Computed values

compound, symmetry, theory, result
CsSrP, "P4/nmm, #129", MACE-MPA-0 (machine-learned potential), energy of formation -0.73 eV per atom
LaCoAl2, "Cmcm, #63", DFT (PBE), largest spin moment on one atom 0.000 μB